DFT results

shorted metal-ferroelectric-metal structure of Pca2_1 Hf0.5Zr0.5O2(001) with Mo(110) as top and bottom electrodes, 8 cation planes thick, ordered alloy, bcc Mo strained to fit the film, abrupt single-domain model, polarization counted from cubic fluorite, with W in place of all the outermost cations and 1 O added for each outermost cation at its top interface by r²SCAN+rVV10 (remark: not checked against measurements; such voltages were far off in lab checks, mostly with the wrong sign) → V_built-in (top-electrode minus bottom-electrode electron barrier, zero electric displacement) 0.31 V